Compound & Space group & Case & Method & Remark & Result \\
\hline
H-decorated P_Si near the (001) Si–SiO$_2$ interface & - & 2.7 Å deep in Si, measured from interface 1 & r2SCAN & one site in one model; shallow levels aren't counted; includes a wider rearrangement of the stack & most stable charge state over the full Si bandgap 0.00 e \\
α-cristobalite SiO$_2$(101) surface with 4.9 single silanol groups per nm² & - & band of the bend of OH bonded to Si (mixed with the torsion of OH bonded to Si; the lower in wavenumber of 2 such; one mode per cell) at the reacting site after the step O-HfI3* + NH3 → O-HfI2(NH2)* + HI (earlier: HfI4 binds at O-H and loses I as HI), 1.6 nm² supercell & PBEsol & not checked against measurements; another conformer than in r2SCAN+rVV10; the product may have lower forms; rough, from few k-points & in-plane IR intensity per cell (x + y) 8.6 km/mol \\
one Os atom adsorbed on O-covered TiN(111) (1 ML O at the positions of the next N plane) & - & - & r2SCAN+rVV10 & an idealized termination & nearest-neighbor O distance at the saddle point of the minimum-barrier hop 1.87 angstrom; vertical distance above the clean surface's outermost atom at the saddle of the minimum-barrier hop 0.93 angstrom; Bader charge at the saddle point for the most favorable hop 0.48 e; size of the adatom's Hirshfeld spin moment at the activated state of the easiest hop 1.68 Bohr magnetons \\
reaction cyclo[C(CCH2)CCHCHCH]* → cyclo[CCCHCHCH]* + CH2C* on Co/Si-terminated CoSi2(110) & - & - & r2SCAN+rVV10//rev-vdW-DF2 & not checked against measurements; the surface itself rearranges & ΔE$_{rxn}$ (species adsorbed separately) 0.48 eV \\
free-standing graphene membrane with a 21.8° 5-7 tilt grain boundary and one F atom & - & - & transition-state theory on rev-vdW-DF2 on r2SCAN+rVV10 geometries & not checked against measurements; bonds of the sheet break open; the atom probably desorbs more easily than it passes; rough, by a factor of ten or more; no tunnelling & log₁₀ of the rate in s⁻¹ of crossing the membrane's permeation barrier from the landing site (T = 25 °C) -75.2; log₁₀ of the rate in s⁻¹ of crossing the membrane's permeation barrier from the landing site (T = 400 °C) -26.4 \\
NbB$_2$ (niobium diboride) & P6/mmm, no. 191 & Pt interstitial & optB86b-vdW on r2SCAN geometries & not checked against measurements; it pushes an atom of B off its site & E$_{sol}$(Pt) vs. bulk Pt 6.62 eV \\
gallium zinc oxide (amorphous, 2 Ga per 1 Zn) & - & O atom (bonded to 3 Ga; 2.37 Å from the defect) at interstitial H (charge -1; as a hydroxyl; nearest metals Zn at 2.2 Å, Zn at 2.5 Å, Ga at 2.5 Å, Ga at 2.7 Å and Ga at 2.7 Å) & r2SCAN & such values missed their lab check; a learned potential made the glass; the structure isn't a minimum in HSE06; metals trap two of the electrons; includes a lasting rearrangement of the glass & ¹⁷O quadrupole coupling C_Q (eQV_zz/h) 5.13 MHz; EFG tensor asymmetry 0.16 \\
fluorite ceria & - & Cu dopant on a Ce site & DD-RSH-CAM & this charge state isn't settled & minimum Cu–O interatomic distance in charge state -2 1.96 angstrom; Cu off-site displacement, q = -2 1.01 angstrom; minimum Cu–O interatomic distance in charge state -3 2.21 angstrom; Cu off-site displacement, q = -3 0.69 angstrom \\
MoF$_6$ precursor or reactant on an unpassivated monoclinic HfO$_2$(001) surface & - & 0.95 intact molecules per nm² & rev-vdW-DF2//r2SCAN+rVV10 & not checked against measurements; partly dissociated, with a bond stretched by over 18%; the surface is metastable, as it has a lower form; at best metastable, as a reacted form is lower in r2SCAN+rVV10; a bond of the surface opens & adsorption energy (negative if bound) -2.37 eV \\
on Pt(111), the step Pt(cyclo-C(CH$_2$)CHCHCHCH)(a) → Pt(a) + cyclo-C(CH$_2$)CHCHCHCH(a) & - & - & rev-vdW-DF2 & this method missed its lab check; an adsorbate's ring lies on the surface, and has nearly left its metal & activation energy from the adsorbed reactant 0.40 eV \\
ZrSiO$_4$ (zirconium silicate) & I4$_1$/amd, no. 141 & F dopant on an O site complexed with a P dopant on a Si site, charge +1, spin 1/2, about Cs symmetry, nucleus: Si with 4 O at 1.63 to 1.65 Å, 2.72 Å from the atom with the most spin & r2SCAN on HSE06 geometries & this charge is never the stable one; the isotropic part lacks core polarization & A$_{iso}$(²⁹Si) 17.4 MHz; axial spin-dipolar term b of the ²⁹Si A-tensor (A∥ = a$_{iso}$ + 2b) -0.87 MHz \\
bare Mo(110) & - & band of the umbrella of CH3 bonded to three Mo (mixed with the antisymmetric deformation of CH3 bonded to three Mo; one mode per cell) at the reacting site after the step GaMe3 → GaMe2* + Me*, 1.1 nm² cell & PBEsol & not checked against measurements; the product may have lower forms & IR intensity per cell with the field normal to the surface 7.5 km/mol \\
the reaction Zr(cyclo[CCHCHCHCH])* → Zr* + cyclo[CCHCHCHCH]* on Al-terminated D023-ZrAl3(110) & - & - & optB88-vdW//rev-vdW-DF2 & the same calculation in rev-vdW-DF2 missed its lab check & activation energy from the adsorbed reactant 2.25 eV \\
a-InGaZnO$_4$ obtained at a quenching rate of 3 K ps⁻¹ & - & O atom (bonded to 1 In, 1 Ga and 2 Zn; 3.61 Å from the defect) at an O vacancy holding one H (charge -1; as H on metal; the missing O was bonded to 3 Ga; nearest metals Ga at 1.7 Å, Ga at 2.0 Å, Ga at 2.2 Å, Ga at 3.0 Å and Zn at 3.3 Å) & LAK on r2SCAN geometries & such values missed their lab check; a learned potential made the glass; metals trap two of the electrons, and in HSE06 such forms are almost never as stable as charge +1 & ¹⁷O quadrupole coupling C_Q (eQV_zz/h) -2.54 MHz \\
HfF$_4$ ($\bar{1}$11) & - & reaction HfH3* + F* + H2(g) → HfH4* + HF(g) at a top Hf atom (originally bonded to 6 F), surface unit cell of 1.78 nm² & rev-vdW-DF2//r2SCAN+rVV10 & not checked against measurements & ligand uptake energy (negative = exothermic) 2.14 eV \\
3-atom Bi cluster on the Ir(111) surface & - & energetically preferred flat adsorption geometry & r2SCAN+rVV10 & - & closest Bi···Bi contact within the cluster 3.53 angstrom; shortest adsorbate–Ir(surface) distance 2.67 angstrom; q$_B$(cluster) 1.50 e; cluster net spin magnetic moment from Hirshfeld analysis 0.0 Bohr magnetons; energy to detach the cluster from the support with its shape held frozen (positive if bound) 10.92 eV \\
gas-phase reaction of WOF$_4$ with CH$_3$CH(CH$_3$)OH giving WO(CH$_3$CH(CH$_3$)O)F$_3$ and HF & - & - & ωB97M-V//ωB97X-D3(BJ) & this method missed its lab check on transition metals' reaction enthalpies & molar reaction enthalpy Δ$_r$H at T = 298 K -1.7 kJ/mol; reaction free energy ΔG at 100 °C and 1 bar 8.8 kJ/mol; reaction free energy ΔG at 200 °C and 1 bar 12.3 kJ/mol; reaction free energy ΔG at 300 °C and 1 bar 15.9 kJ/mol; reaction free energy ΔG at 400 °C and 1 bar 19.4 kJ/mol \\
reaction Hf(CH3)2Cp2* → Hf(CH3)Cp2* + CH3* on Hf/N-terminated HfN(100) & - & - & harmonic transition-state theory on RPBE//rev-vdW-DF2 & an adsorbed state has a lower form, perhaps behind a barrier; the reactant is unbound in this method, so this means little & log10 of the forward rate coefficient in s⁻¹ at 200 °C 0.3; log10 of the forward rate coefficient in s⁻¹ at 300 °C 2.3; log10 of the forward rate coefficient in s⁻¹ at 400 °C 3.7 \\
α-Al$_2$O$_3$(0001) bearing 5.1 terminal OH and 5.1 bridging OH per nm² (hydroxylated) & - & reaction O-H* + AlCl3 → O-AlCl2* + HCl (first ligand exchange), 1.37 nm² surface cell & HSE06-D3(BJ)//r2SCAN+rVV10 & not checked against measurements & final-state energy with the by-product desorbed, referenced to the isolated reactants -1.50 eV \\
interstitial-type H defect near the boundary of non-crystalline Y$_2$O$_3$ on non-crystalline SiO$_2$ & - & site in a-SiO$_2$ at 1.3 Å from interface no. 1, bound to 1 O in the +1 state and to 1 Si in the -1 state & TASK & one site in one model; includes a wider rearrangement of the stack; not converged with the cell's size; the same calculation in HSE06 missed its lab check & defect level (+1/-1) above E$_V$ of a-Y$_2$O$_3$ 2.41 eV \\
P atom on the Si site of a Si dangling bond backed by three N, near the interface of Si$_3$N$_4$ on the polar faces of Al$_{0.25}$Ga$_{0.75}$N & - & amorphous Si$_3$N$_4$ on Al$_{0.25}$Ga$_{0.75}$N(000$\bar{1}$) (N face), interface no. 2, 1.0 Å from the interface into the Si$_3$N$_4$ & HSE06 & one site in one model; one charge is only metastable; the glass itself may hold the carrier; this method missed its lab check & E$_t$ − E$_v$ (-1/-2), Al$_{0.25}$Ga$_{0.75}$N 3.85 eV \\
amorphous Ga-Zn oxide (Ga:Zn = 5:1) & - & Ga atom (bonded to 4 O; 3.48 Å from the defect) at an O vacancy with one H 3.9 Å away (charge +1; as H on metal; the missing O was bonded to 3 Ga; the metals nearest to the vacant site are Ga at 1.8 Å, Ga at 2.1 Å, Ga at 2.4 Å, Ga at 2.9 Å and Ga at 3.2 Å) & HSE06 on r2SCAN geometries & such values missed their lab check; a learned potential made the glass & ⁷¹Ga quadrupole coupling C_Q (eQV_zz/h) 13.0 MHz \\
one C atom on free-standing pristine monolayer h-BN & - & where it lands & RPBE-D3(0) on r2SCAN+rVV10 geometries & - & total spin magnetic moment 2 Bohr magnetons \\
rearranged form of hydroxylated tetragonal SrTiO3(001), SrO-ended, with OH that bridge two Sr and lattice OH & - & surface unit cell of 1.21 nm² & r2SCAN+rVV10 & - & valence-band maximum (VBM) of the upper half-slab on the absolute vacuum scale -4.97 eV; local LUMO energy in the slab's upper half (vacuum level as zero) -2.39 eV \\
one Cl atom replacing one O atom in amorphous In-Ga-Zn oxide (In:Ga:Zn atomic ratio 5:1:3) & - & O site, original bond lengths 2.10 Å (Zn) and 2.10, 2.12, 2.33 Å (In) & HSE06 (relaxed in HSE06) & a learned potential made the glass; not checked against measurements; one site in one model; includes a lasting rearrangement of the glass & Fermi level, counted upwards from the conduction band minimum, at which the ion takes two electrons and parts into a neutral O vacancy and a distant ion (charge +1) 0.91 eV \\
indium zinc oxide (amorphous, 1 In per 2 Zn) & - & random atom, non-defective & LAK ΔSCF on r2SCAN geometries & not checked against measurements; a learned potential made the glass & O 1s XPS binding energy shift from the oxygen average of the defect-free film, mean of the 6 sites coordinated to 3 In and 1 Zn 0.01 eV; O 1s XPS binding energy shift from the oxygen average of the defect-free film, mean of the 19 sites coordinated to 1 In and 3 Zn 0.06 eV; O 1s core-level shift (CLS) averaged over the 3 sites with 4 Zn as bonded neighbours and referenced to the mean O binding energy in the defect-free film 0.33 eV; average Zn 2p binding energy shift of 14 sites with respect to the Zn average in the defect-free film 0.11 eV; ΔBE(Zn 2p) relative to the Zn mean in the defect-free film (min of 14 sites) -0.17 eV; Zn 2p core-level shift (CLS) from the mean Zn 2p BE of the defect-free film, maximum across 14 sites 0.64 eV \\
m-ZrO$_2$(001) with 7.5 bridging OH nm⁻², after F substitution of 5.6 OH nm⁻² & - & surface unit cell of 1.07 nm² & r2SCAN+rVV10 & - & avg. Bader partial charge prior to modification, surface Zr binding 1 added F 2.66 e; mean QTAIM (Bader) atomic charge of surface Zr in the modified surface, 1 added F attached 2.69 e; starting mean length of the surviving Zr–O back bonds at surface Zr to which 1 added F will be bonded 2.139 angstrom; post-modification average Zr–O back-bond distance (unbroken bonds) at surface Zr sites with 1 added F 2.137 angstrom \\
amorphous ZrO$_2$ film on amorphous Al$_2$O$_3$ & - & Zr atom (bonded to 6 O at 2.00 to 2.40 Å and 1 Al at 3.20 Å; 2.0 Å from the defect's centre; 0.4 Å into the amorphous ZrO2 from the interface) at an O vacancy (charge +1; spin moment 1 μB; 0.5 Å into the amorphous Al2O3 from the interface) in a stack & r2SCAN ΔSCF on HSE06 geometries & atoms' shifts narrowly missed their lab check; one small model of the interface; the mean of any spin-split line & Zr 3d binding energy shift with respect to the same atom without the defect -0.29 eV \\
TaN & P-62m & Ga migration by the interstitial mechanism & r2SCAN & - & q$_{Bader}$(Ga) at the transition state 0.32 e; Ga magnetic moment at the saddle point 0 Bohr magnetons; saddle-point relaxation volume 18.7 Å^3; closest Ga-N contact in the saddle-point configuration 1.84 angstrom; closest Ga-Ta contact in the saddle-point configuration 2.22 angstrom \\
tetragonal lead titanate & - & Pt dopant on a Pb site & HSE06 & a further charge may be stable & q$_{min}$ (lowest stable charge state) 0.00 e \\
hydrogen-terminated silicon (111) with one Si-H bond per top-layer atom & - & etch step (*Si)GeHCl2 + H(g) → *Si• + GeH2Cl2(g) (H• breaking the last Ge-Si back bond, from the Ge side), 1.15 nm² supercell & rev-vdW-DF2//r2SCAN+rVV10 & not checked against measurements & reactant adsorption energy (negative if bound) -0.05 eV; ΣE(isolated products) − ΣE(isolated reactants) -0.69 eV \\
Cu$_3$Pd & Pm$\bar{3}$m, no. 221 & (111) cleavage, Cu₃Au-type, interplanar spacing 2.12 Å at the cut, Cu and Pd exposed on both fracture surfaces & r2SCAN & - & rigid decohesion energy at an opening of 0.15 Å 0.109 J m⁻²; rigid decohesion energy at an opening of 0.3 Å 0.367 J m⁻²; rigid decohesion energy at an opening of 0.45 Å 0.685 J m⁻²; rigid decohesion energy at an opening of 0.6 Å 1.010 J m⁻²; rigid decohesion energy at an opening of 0.8 Å 1.413 J m⁻²; rigid decohesion energy at an opening of 1.05 Å 1.835 J m⁻² \\